Calculated properties

| compound | symmetry | system | theory | remark | result |
|---|---|---|---|---|---|
| alpha-Al2O3 | R-3c | Mo on Al's site, charge -1, spin 1, about C3 symmetry, nucleus: O with 3 Al at 1.80 to 2.00 Å and 1 Mo at 2.12 Å, 2.12 Å from the atom with the most spin, mean of 3 alike | r2SCAN on HSE06 geometries | - | oxygen-17 quadrupole coupling constant (QCC) 2.28 MHz; ∫(ρ↑ − ρ↓) dV over the atom's Voronoi cell 0.048 electrons |
| InSb (F-43m) with N on 6.25% of the Sb sites (9.0×10²⁰ cm⁻³) | - | periodic array of neutral dopants, at the undoped r2SCAN+rVV10 lattice, no spin-orbit coupling | TASK on r2SCAN geometries | not checked against measurements; the doped cell's gap is inverted; the doped cell is a semimetal | change in VBM energy due to doping, with the host atom cores as reference -0.091 eV; unfolded spectral weight of the valence band maximum 86 %; nitrogen character of the valence band edge 2.1 %; doping-induced conduction band edge shift (aligned at the host cores) -0.846 eV; unfolded spectral weight of the conduction band minimum 69 %; percentage contribution of nitrogen to the conduction band minimum (CBM) 5.1 % |
| CuAu-I ordered In0.5Ga0.5As | - | C-H pair (C_As–H_i), In and Ga in alternate (001) planes (the real alloy is mostly random), charge 0, Cs symmetry, atom: the defect's C, with 1 H, 1 Ga and 2 In as neighbours | DFT (r2SCAN) | the structure may be metastable in r2SCAN | on-site force constant along the stiffest axis (all other atoms fixed) 32.7 eV/Å²; on-site force constant along the intermediate principal axis (all other atoms fixed) 15.4 eV/Å²; lowest eigenvalue of the single-atom Hessian (all other atoms frozen) 13.5 eV/Å² |
| bare TiN(100) | - | Cl atom (bonded to Ti of the surface; one of 2 alike) of the adsorbed product of the step TiCl3* → TiCl2* + Cl* (earlier: TiCl4 dissociates at its bond to Cl), coverage 0.86 per nm² | r2SCAN+rVV10 | the product may have lower forms | Cl–Ti(surf) bond length 2.31 angstrom; vertical position with respect to the top non-H surface atom prior to adsorption 2.4 angstrom |
| nitrogen dangling bond with three Ga neighbours plus an added F atom, near the interface of Si3N4 grown on the polar faces of GaN | - | in the GaN, 1.0 Å away from interface 2 with Si3N4, nitrogen face (000-1) | hybrid DFT (HSE06) | one site in one model; the site was built around H, so may be tight; a lower structure may be missing; a nearby site is lower; a lower state of another sort isn't counted; not checked against measurements | EB for F relative to F_i 4.9 Å into GaN (EF at GaN VBM, EB > 0 bound) 1.16 eV |
| H interstitial near the Si(001) interface with HfO2 | - | 0.5 Å into the Si from interface 2, the lower (001) face of Si against HfO2, bonded to 1 O at charge +1, bonded to 2 Hf at charge -1 | HISS | one site in one model; its depth differs with its charge; the same calculation in HSE06 missed its lab check | effective correlation energy U_eff at charge state 0 -3.19 eV |
| amorphous Ga-Zn-O with Ga:Zn = 1:1 | - | Ga atom (bonded to 4 O at 1.81 to 1.92 Å) (the highest in coupling of 6 such), defect-free, melt-quenched sample 3 | DFT (r2SCAN) | such values missed their lab check; a learned potential made the glass | ⁷¹Ga C_Q 22.0 MHz; quadrupolar asymmetry 0.50 |
| aqueous-phase oxidation of Ge(SiH3)F2-SiH3 (a cluster representing SiGe) at the Ge-Si bond by the HO2⁻ ion | - | explicit solvation by 3 extra waters, 1 molar etchant, oxidation in more than one elementary step | B3LYP-D4/C-PCM | this method missed its lab check; rough, as its top isn't a saddle; ωB97M-V's barriers for Ge and SiGe are far above those from measured etch rates | rise in G at 25 °C evaluated between the same two points as the ωB97M-V barrier 46.1 kJ/mol |